{"formula": "wurtzite AlN", "sg": "P63mc", "case": "Na on Al's site, in its lowest form at each charge", "xc": "DFT-HSE06", "remark": "not checked against measurements", "relaxation volume (charge -1, Fermi level at the valence band top) [Å³]": 9.9, "relaxation volume (charge -1, Fermi level at the conduction band bottom) [Å³]": 2.9, "slope of the formation energy with tensile biaxial strain in the (001) plane (charge -1, Fermi level at the valence band top) [meV/%]": -311, "slope of the formation energy with tensile strain under uniaxial stress along [100] (charge -1, Fermi level at the valence band top, minimum over orientations) [meV/%]": -123, "slope of the formation energy with tensile strain under uniaxial stress along [100] (charge -1, Fermi level at the valence band top, maximum over orientations) [meV/%]": -104}
{"formula": "a-Al₂O₃/a-InGaZnO₄ stack", "case": "O atom (bonded to 2 Al at 1.70 to 1.77 Å with an angle of 133°; 2.2 Å from the defect's centre; 2.2 Å into the amorphous Al2O3 from the interface) at an O vacancy (charge 0; 0.4 Å into the amorphous Al2O3 from the interface) in a stack", "xc": "r2SCAN ΔSCF on HSE06 geometries", "remark": "atoms' shifts narrowly missed their lab check; one small model of the interface; includes a wider rearrangement of the stack; the band offset between the layers probably has the wrong sign; not converged with the cell's size", "core-level O 1s binding-energy shift (relative to the mean line inside the amorphous InGaZnO4 without the defect) [eV]": -0.44}
{"formula": "Cu substituting for Si at the Σ5 (310)[001] symmetric tilt grain boundary in diamond-cubic Si", "case": "charge state 0, one solute atom per 0.94 nm²", "xc": "DFT-HSE06", "remark": "not checked against measurements", "segregation energy from a substitutional site in bulk Si (negative if bound) (most stable site) [eV]": -0.81}
{"formula": "the gas-phase dissociative electron attachment e⁻ + AlFI2 → AlFI + I⁻", "xc": "CCSD(T)//ωB97X-D3(BJ)", "remark": "not checked against measurements", "thermochemical threshold energy at 0 K [eV]": 0.44}
{"formula": "amorphous Al2O3 with 7.2 F per nm²", "case": "reaction AlI2* + F* + HI(g) → AlI3* + HF(g) at a top Al atom (originally bonded to 2 O and 2 F), 1.11 nm² cell", "xc": "r2SCAN+rVV10", "remark": "not checked against measurements; a state may be metastable; one patch of a glass that a learned potential made; the surface is metastable, as it has a lower form", "reaction energy of the ligand's uptake [eV]": 1.40}
{"formula": "reduced-density amorphous InGaZnO₄ (ρ = 5.53 g cm⁻³)", "case": "O atom (bonded to 3 In at 2.05 to 2.13 Å), quenched structure 3, no defects", "xc": "HSE06 on r2SCAN geometries", "remark": "such values missed their lab check; a learned potential made the glass", "quadrupole coupling C_Q of ¹⁷O [MHz]": 3.35}
{"formula": "gas-phase dissociative ionization e⁻ + SiPh(OMe) → SiPh + OCH3⁺ (rearranged) + 2 e⁻", "xc": "r2SCAN-D4//ωB97X-D3(BJ)", "remark": "not checked against measurements", "thermochemical threshold energy at 0 K [eV]": 11.86}
{"formula": "4H-silicon carbide", "sg": "P6₃mc", "case": "Cu_Si, at the h site of Si, total magnetic moment 2 μ_B for q = -1 and 1 μ_B for q = -2", "xc": "DFT-HSE06", "remark": "such values missed their lab check", "emission width at 0 K (electron capture at charge -1) [eV]": 0.34, "emission width at 0 K (hole capture at charge -2) [eV]": 0.34}
{"formula": "Zr2Cu", "sg": "C2/m", "case": "r2SCAN structure, axes b < c < a", "xc": "DFT-PBEsol", "product ρλ of resistivity and mean free path (constant mean free path, from the conductivity's mean over directions) [×10⁻¹⁶ Ω m²]": 15.2}
{"formula": "bare Ru(0001) slab", "case": "C atom (in C8H8O2Ru; bonded to 2 H and 2 C; one of 2 alike) of reacted tricarbonyl(1,3-cyclohexadiene)ruthenium (split into C8H8O2Ru (on Ru) and CO (on Ru)), adsorbate coverage of 0.99 per nm²", "xc": "r2SCAN ΔSCF on r2SCAN+rVV10 geometries", "remark": "its lab check passed, but had no case like this; other products may be lower; a charge-transfer final state, so the main line may lie higher", "core-level C 1s binding energy (from the Fermi level, calibrated to one measured line) [eV]": 284.54}
{"formula": "pseudomorphic Pt on Ag(110)", "xc": "DFT-PBEsol", "remark": "the same calculation in r2SCAN+rVV10 missed its lab check on wetting", "energy per atom to add monolayer 1 from the unstrained bulk metal (negative if it wets) [eV]": 0.78, "change in surface energy from the first monolayer, against the bulk metal [J/m²]": 1.08, "energy per atom to bury the first monolayer under the substrate's top layer [eV]": -0.61}
{"formula": "fully passivated Ge(100)-2×1 with one OH on each dimer atom along one side of the row and one H on each along the other", "case": "band of the rock of CH3 bonded to N (the higher in wavenumber of 2 such; 3 modes per cell) at the reacting site after the step O-H* + Hf(NEtMe)4 → O-Hf(NEtMe)3* + HNEtMe, 1.3 nm² supercell", "xc": "DFT-PBEsol", "remark": "the product may have lower forms", "harmonic wavenumber (intensity-weighted mean) [cm-1]": 1214}
{"formula": "H-terminated Si₀.₅Ge₀.₅(100)-(2×1) (one H per dimer atom)", "case": "reaction Si-H* + Ru(tmm)(CO)3 → Si-Ru(CO)3(tmm·H)* (Ru(tmm)(CO)3 = tricarbonyl(trimethylenemethane)ruthenium), 1.22 nm² surface unit cell", "xc": "ωB97M-V//r2SCAN+rVV10", "remark": "r2SCAN+rVV10 missed its lab check on barriers; from a constrained structure, not a true saddle; one random arrangement of the alloy", "activation barrier (from the adsorbed state) [eV]": 1.99, "transition-state energy (relative to the separated reactants) [eV]": 1.47}
{"formula": "subsurface interstitial H under the ferromagnetic Co(0001) surface", "case": "2.1 H nm⁻², minimum-energy site for 2.15 Å ≤ depth ≤ 4.3 Å", "xc": "rev-vdW-DF2", "height of H above the clean surface's top atoms [Å]": -2.96, "distance from H to the nearest Co [Å]": 1.78, "Bader charge of H [e]": -0.24, "change in the slab's magnetic moment [μB]": -0.6}
{"formula": "He + Fe system (two neutral atoms in free space)", "case": "head-on approach along the lowest potential curve found, at the stated c.m. energy", "xc": "scalar-relativistic r2SCAN", "remark": "not checked against measurements", "distance of closest approach (at 1000 eV) [Å]": 0.2191, "distance of closest approach (at 3000 eV) [Å]": 0.1178}
{"formula": "TiO₂/GeO₂ superlattice (rutile phase, (110) stacking)", "case": "1 and 3 cation planes in turn, stress-free, space group Pmmm, the ideal rutile cell's axes a ≤ b, single domain at 0 K and fixed strain", "xc": "r2SCAN+rVV10 with PBEsol's Born charges and ε∞", "remark": "this method missed its lab check; functionals disagree on whether it's polar; undoped rutile TiO2 comes out much too soft", "lowest principal static permittivity": 18.4, "middle principal static permittivity": 26.3, "highest principal static permittivity": 182}
{"formula": "alpha-quartz SiO2", "sg": "P3221", "case": "P on Si's site next to interstitial O, charge +1, C1 symmetry, local vibrational mode: the highest of 2, shared by the defect's P and O, in a phonon gap", "xc": "DFT-r2SCAN", "remark": "its lab check passed, but had no case like this", "isotope shift of the harmonic wavenumber (¹⁸O in place of ¹⁶O at the defect's O) [cm-1]": -26.1, "isotope shift of the harmonic wavenumber (¹⁸O in place of ¹⁶O at an O 1.47 Å from the defect's O) [cm-1]": -11.4}
{"formula": "diffusion of the interstitial O in bulk Al3Sc", "xc": "DFT-PBEsol", "remark": "the same calculation in r2SCAN missed its lab check", "migration barrier [eV]": 0.43}
{"formula": "a-HfO₂ (6.7 OH/nm²)", "case": "F atom (bonded to Xe, and to Hf of the surface) of intact adsorbed XeF2, adsorbate coverage of 0.84 per nm²", "xc": "r2SCAN+rVV10", "remark": "one small patch, and a learned potential made the glass; at best metastable, as a reacted form is lower", "bond length F-Xe [Å]": 2.04, "bond length F-Hf (to the surface) [Å]": 2.45, "height above the adsorbate-free surface's top heavy atom [Å]": -0.9}
{"formula": "gas-phase dissociative ionization e⁻ + PCl2(SMe) → PCl(SMe) + Cl⁺ + 2 e⁻", "xc": "B2GP-PLYP-D3(BJ)//ωB97X-D3(BJ)", "remark": "not checked against measurements", "thermochemical threshold energy at 0 K [eV]": 16.12}
{"formula": "gas-phase reaction In(OMe)3 + H2S → In(OMe)2(SH) + MeOH", "xc": "CCSD(T)//PBE0-D3(BJ)", "remark": "not checked against measurements; the reactants first form a complex; the barrier from the reactants' complex may be much higher", "activation enthalpy at 298 K (one step, from separated reactants) [kJ/mol]": -43.7}
{"formula": "Al impurity at the fcc-Cu Σ13(510)[001] STGB", "case": "replacing Cu at the most open boundary site, coverage of one solute atom per 0.98 nm²", "xc": "DFT-r2SCAN", "remark": "this method missed its lab check", "segregation energy from a substitutional site in bulk Cu (negative if bound) [eV]": -0.18}
{"formula": "a free-standing (001) film of 6 cation layers cut from polar orthorhombic (Pca21) Hf0.5Zr0.5O2", "case": "polar axis c, Hf and Zr in alternate planes, with 1 NH3 taken up on each face per 26 Å² cell, faces named by its polarization as cut", "xc": "LDA on r2SCAN+rVV10 geometries", "remark": "not checked against measurements; the film left that phase as it relaxed, and what it became depends on the search; rough, as the bare film leaves this phase", "energy change from the bare film (per NH3 taken up, negative if favorable) [eV]": -1.961}
{"formula": "zinc-blende boron arsenide", "case": "H_As", "xc": "DFT-HSE06", "transition level above valence band (+1/0) [eV]": 0.44, "transition level below conduction band (+1/0) [eV]": 1.39, "transition level above valence band (0/-1) [eV]": 1.03, "transition level below conduction band (0/-1) [eV]": 0.80}